Calculated properties

## ordered Ba₀.₅Sr₀.₅Se₀.₅S₀.₅ (10-11) surface (R3m), terminated by a half layer of Ba, with Se beneath, from the bulk band edges
r2SCAN+rVV10 results
ionization potential: 4.10 eV

## cubic Na₂S, nickel atom occupying a sodium lattice site (Ni_Na), under the most favorable growth conditions for the defect
r2SCAN with HSE06 band edges results
formation energy with Fermi level at valence band top (charge +2): -0.56 eV
formation energy with Fermi level at valence band top (charge +1): -0.40 eV
formation energy with Fermi level at valence band top (charge 0): 1.45 eV
formation energy with Fermi level at valence band top (charge -1): 4.84 eV

## ordered LaAu₂Ge₀.₅Si₁.₅ (100) surface (P-4m2), LaAu₂Si₂-terminated, with LaAu₂GeSi beneath and, on the other side, LaAu₂GeSi-terminated, with LaAu₂Si₂ beneath
r2SCAN meta-GGA results
mean surface energy: 1.05 J/m²
mean tensile surface stress averaged over directions: 2.5 N/m

## Sr₂ZnHfS₅ (130) surface (Cmc2₁), S-terminated, with S and S beneath, from the bulk band edges
HSE06 hybrid DFT results
ionization potential: 6.19 eV

## alpha-BaZn₂As₂ (001) surface, Ba-terminated, with As beneath, from the bulk band edges
r2SCAN meta-GGA results
electron affinity: 2.48 eV

## monoclinic HfO₂ (P2₁/c), tin–fluorine defect pair (Sn_Hf–Fᵢ)
PBE0 results
remark: Sn_Hf–F_i can rearrange into a lower defect; F_i can rearrange into a lower defect
binding energy (positive if they attract) (Sn_Hf(0) + F_i(-1) → Sn_Hf–F_i(-1)): 0.06 eV
binding energy (positive if they attract) (Sn_Hf(-2) + F_i(-1) → Sn_Hf–F_i(-3)): 0.13 eV

## BaGeSiS₄ (001) surface (P2₁/m), terminated by 2 S, with BaGeSi beneath, from the bulk band edges
r2SCAN+rVV10 results
ionization potential: 5.64 eV

## NiCoTe₂ (Ibam)
r2SCAN+rVV10 results
nearest neighbours (Ni–Te): 2.51 Å
nearest neighbours (Co–Te): 2.52 Å